Computed values

We ran PBEsol ΔSCF on r2SCAN+rVV10 geometries on a surface Ag atom (bonded to 9 Ag; level with the surface's top heavy atom; one of 16 alike) of bare Ag(111) slab and found that its Ag 3d5/2 XPS peak position on a Fermi-referenced binding-energy scale calibrated with one measured line is 368.13 eV and its ΔE_B(Ag 3d5/2) relative to the substrate line is -0.18 eV.